DFT results

[r²SCAN] orthorhombic LaWB4 [Pbam]: electron occupation of the 5d subshell per lanthanum atom = 2.1, occupied La 5d band center relative to the valence band maximum = -3.51 eV, electron occupation of the 4f subshell per lanthanum atom = 0.2, occupied La 4f band center relative to the valence band maximum = -2.08 eV, electron occupation of the 5d subshell per tungsten atom = 4.7, occupied W 5d band center relative to the valence band maximum = -2.89 eV